DFT results

| formula | space group | case | method | remark | result |
|---|---|---|---|---|---|
| LiF in its bulk form | Fm-3m | etch reaction LiF(s) + PMe3(g) → LiF(PMe3)(g) | r²SCAN+rVV10 | - | overall reaction energy, normalised to the number of atoms removed 2.34 eV |
| diamond-cubic Ge | Fd-3m | Sb on Ge's site | hybrid DFT (HSE06) | this method missed its lab check | highest thermodynamically stable charge state 1 e; lowest stable defect charge state 0.00 e |
| gas-phase reaction SiCl(CH3)3 + SiF(OSiH3)3 → SiF(CH3)3 + SiCl(OSiH3)3 | - | second reactant: a molecular model of a fluoride; surface modeled: silica | transition-state theory with Eckart tunneling on PW6B95-D3(BJ)//ωB97X-D3(BJ) | not checked against measurements | log10 k at 100 °C (high-pressure limit, k in cm³ molecule⁻¹ s⁻¹) -36.7; log10 k at 200 °C (high-pressure limit, k in cm³ molecule⁻¹ s⁻¹) -32.3; log10 k at 300 °C (high-pressure limit, k in cm³ molecule⁻¹ s⁻¹) -29.4; log10 k at 400 °C (high-pressure limit, k in cm³ molecule⁻¹ s⁻¹) -27.3 |
| [001] symmetric tilt grain boundary Σ17(530) of body-centred cubic Fe | - | - | DFT (r2SCAN) | not checked against measurements; r2SCAN probably overstates its magnetism | work of separation 3.77 J/m² |